Calculations on Re-site W in scheelite-type rubidium perrhenate (1 in 8) with optB86b-vdW yield a calculated largest gap near EF of 4.014 eV and a calculated HOMO-LUMO gap of 0.067 eV.